ordered Li2MnBr3.75Cl0.25 (Imm2, orthorhombic) was studied in hybrid DFT (HSE06), where its calculated width of the largest electronic gap close to EF equals 4.448 eV, its calculated energy of the lowest unoccupied state relative to the highest occupied state equals 4.448 eV and its largest local magnetic moment (spin contribution) equals 4.658 μ_B. ordered Sr0.5Ca0.5ZnO2 (Pmn21, orthorhombic) was studied in DFT-PBEsol, where its calculated electronic band gap equals 2.15 eV. CoBa2B2O6 (C2/m, monoclinic) was studied in PBEsol+DMFT (remark: not the ground state), where its max. long-lived d moment (PM state) equals 2.906 μ_B and its largest instantaneous d-shell magnetic moment equals 2.923 μ_B. the Bi5Ga2Ba5(110) surface (C2/m, monoclinic) (film thickness 9.0 Å) was studied in DFT (LDA), where its electronic DOS in a window of about ±0.2 eV centered on the Fermi energy equals 0.374 states/eV per atom. Within DFT (r2SCAN), the ZrSc3(11-20) surface (P-6m2, hexagonal) (film thickness 6.5 Å) is found to have an electronic DOS in a window of about ±0.2 eV centered on the Fermi energy of 1.654 states/eV per atom. A neutral Ti vacancy in Ti2NbTa2C5 (R-3m) (40-atom cell, from the pure elements) was studied in mBEEF (remark: doubtful: it includes the strain energy of another functional's geometry), where its ΔEf equals 7.26 eV. CuBiSrS2Te (Cmcm, orthorhombic) was studied in DFT-PBEsol, where its calculated electronic band gap equals 0.66 eV. the Au6GeBi2(0001) surface (P-3m1, trigonal) (film thickness 11.6 Å) was studied in DFT (LDA) (remark: doubtful: it includes the strain energy of another functional's geometry), where its E_surf equals 0.89 J m-2. Within MACE-MPA-0 (machine-learned potential), RuTiO4 (P21/c, monoclinic) (remark: without LO-TO splitting) is found to have a top zone-centre optical mode of 685 1/cm. A bismuth substitutional on tellurium (site 2 of 2) in SnCdCu2STe3 (Cm, monoclinic) (substitution level 1/12) was studied in DFT (r2SCAN), where its substitution energy E_sub equals 1.33 eV. A neutral N interstitial in Ba3Ir4In4 (I-42m) (33-atom cell, from the pure elements) was studied in hybrid DFT (HSE06) (remark: doubtful: it includes the strain energy of another functional's geometry), where its ΔEf equals 0.72 eV. the Rb2TeBr4I2(101) surface (I4/m, tetragonal) (film thickness 6.4 Å) was studied in DFT-PBEsol, where its calculated direct band gap equals 2.215 eV. A neutral missing sulfur atom in Ga2SSe2 (I41md, tetragonal) (periodic cell with 30 atoms) was studied in hybrid DFT (HSE06), where its calculated width of the largest electronic gap close to EF equals 0.946 eV and its calculated energy of the lowest unoccupied state relative to the highest occupied state equals 0.946 eV. the ordered Ta3W0.5Mo0.5(100) surface (I4/mmm, tetragonal) (film thickness 9.1 Å) was studied in EAM (force field), where its E_surf equals 2.05 J m-2. the NbHfCS(11-20) surface (P-6m2, hexagonal) (film thickness 6.6 Å) was studied in DFT-PBEsol, where its work function Φ equals 3.78 eV. Within r2SCAN+SOC, the SrBaSi(100) surface (Pnma, orthorhombic) (film thickness 8.4 Å) (remark: doubtful: it includes the strain energy of another functional's geometry) is found to have an E_surf of 0.54 J m-2. Within hybrid DFT (HSE06), a selenium substitutional on tellurium in TiAu3NaTe4 (P-43m, cubic) (6.25% Se-doped) is found to have an a-axis length of 6.478 Å, a ⟨d⟩ from the doped site to its 5 NNs of 2.656 Å and a change in average atomic volume of -1.041 %. Within HSE06+D3(BJ), Cl substituting for Se (site 1 of 3) in Ga8Se3S5 (P1) (1 in 6) (remark: doubtful) is found to have a calculated energy of the lowest unoccupied state relative to the highest occupied state of 0.000 eV, a total magnetization of the cell of 0.500 μ_B and a largest local magnetic moment (spin contribution) of 0.053 μ_B. Within hybrid DFT (HSE06), Cu substituting for Mn in FrMnF3 (Pm-3m) (1 in 6) is found to have a calculated width of the largest electronic gap close to EF of 2.325 eV, a calculated energy of the lowest unoccupied state relative to the highest occupied state of 2.325 eV, a total magnetization of the cell of 4 μ_B and a largest local magnetic moment (spin contribution) of 4.524 μ_B. Within hybrid DFT (HSE06), LaCa4 (R-3m, rhombohedral) is found to have an electronic DOS in a window of about ±0.4 eV centered on the Fermi energy of 1.057 states/eV per atom. Within rMGGAC, Pd4HfTe5Se5 (P3m1, trigonal) is found to have an electronic DOS in a window of about ±0.4 eV centered on the Fermi energy of 0.370 states/eV per atom. Within optB88-vdW, a neutral missing tellurium atom (site 7 of 7) in ordered MoS0.25Te1.75 (P1, triclinic) (periodic cell with 24 atoms) is found to have a calculated energy of the lowest unoccupied state relative to the highest occupied state of 0.161 eV. Within r2SCAN+rVV10, the (11-20) surface of Sc2SiS (R-3m) (3.7 Å film) is found to have an electron affinity of 3.98 eV. the Sn2Ni2ScLa(10-10) surface (P-3m1, trigonal) (film thickness 15.3 Å) was studied in MS0, where its electronic DOS in a window of about ±0.2 eV centered on the Fermi energy equals 0.653 states/eV per atom. the Al3PtTi2(10-10) surface (P63/mmc, hexagonal) (film thickness 8.9 Å) was studied in DFT (r2SCAN) (remark: doubtful: it includes the strain energy of another functional's geometry), where its E_surf equals 1.68 J m-2. A neutral missing tantalum atom in VTa2O6 (C2/m, monoclinic) (periodic cell with 36 atoms) was studied in DFT-PBEsol, where its total magnetization of the cell equals 7 μ_B and its largest local magnetic moment (spin contribution) equals 1.466 μ_B. Within DFT-PBEsol, an antimony substitutional on selenium (next to 1 Cd, 1 Mg and 2 Zn) in ordered Mg0.25Cd0.25Zn0.5Se (Cm, monoclinic) (substitution level 1/16) (remark: doubtful: it relaxed to a cell whose proportions differ from the given one's by over 8%) is found to have a total magnetization of the cell of 1 μ_B and a largest local magnetic moment (spin contribution) of 0.235 μ_B. Within hybrid DFT (HSE06), a neutral missing oxygen atom (next to 5 Ca and 1 Zn) in ZnCa3O4 (Cmmm, orthorhombic) (periodic cell with 32 atoms) is found to have a calculated width of the largest electronic gap close to EF of 2.623 eV and a calculated energy of the lowest unoccupied state relative to the highest occupied state of 2.623 eV. Within DFT (r2SCAN), the SrSbO2Cl(100) surface (Cmcm, orthorhombic) (film thickness 8.5 Å) is found to have an electron affinity of 3.92 eV. A neutral interstitial hydrogen atom in Ir9Ta2Zr (P4/mmm, tetragonal) (periodic cell with 24 atoms) was studied in DFT (r2SCAN), where its maximum host-atom displacement equals 0.043 Å. The (100) surface of MgLaCuGa2 (I-4m2) (8.5 Å film) was studied in SG4, where its electronic DOS in a window of about ±0.2 eV centered on the Fermi energy equals 0.495 states/eV per atom. the Ru5Mo2(0001) surface (R-3m, rhombohedral) (film thickness 15.5 Å) was studied in r2SCAN+D3(BJ)-ATM+SOC (remark: doubtful: it includes the strain energy of another functional's geometry), where its E_surf equals 2.16 J m-2.